formula  symmetry  functional  remark  formation energy [eV per atom]
Al5 N4 P1  I-4m2, no. 119  LDA  -  -1.4
Mg2Pb2S3Se  R3m  PET-OMat-S (machine-learned potential)  -  -0.8
Hf1 Pt1 S6 Sn1  P312, no. 149  r²SCAN+rVV10  -  -0.9
As3 Ga5 Sb2  Imm2, no. 44  LDA  doubtful: it includes the strain energy of another functional's geometry  -0.2
H4 Te1 Y2  R-3m, no. 166  r²SCAN  -  -1.0
Al3 P1 Sb2  Pmm2, no. 25  LDA  doubtful: it includes the strain energy of another functional's geometry  -0.3
Fe2 Ge4 Ir1 Ru1 Sr2  C222, no. 21  optB88-vdW  doubtful: it includes the strain energy of another functional's geometry  -0.4
Cd1 In1 Ni1 Rh1  F-43m, no. 216  GGA-PBEsol  -  -0.2
PdNiAuSn  I-4m2  revTPSS  doubtful: it includes the strain energy of another functional's geometry  -0.3
Cu1 Sr2 Zn1  Amm2, no. 38  HSE06  doubtful: it includes the strain energy of another functional's geometry  -0.1
BeMn3S4  Cm  GGA-PBEsol  -  -0.6
Al7 Cd1 La2  P4mm, no. 99  PET-OMAD-S (machine-learned potential)  -  -0.3
C6 Pb1 Si5  C222, no. 21  PET-OMAD-S (machine-learned potential)  -  0.1
Co3 Si1  Pm-3m, no. 221  RPA@PBEsol  doubtful: it includes the strain energy of another functional's geometry  -0.2
Lu4 N1 O3  Pm-3m, no. 221  TPSS  doubtful: the cell may not be fully relaxed  -2.6
Al2 As2 In1 P1  I-4m2, no. 119  MS2  -  -0.5